First-principles data

Within r2SCAN meta-GGA, ScAlO3 perovskite [Pnma] is found to have a fixed-lattice temperature coefficient of the bandgap dE_g/dT around 300 K using r2SCAN phonons of -0.534 meV/K.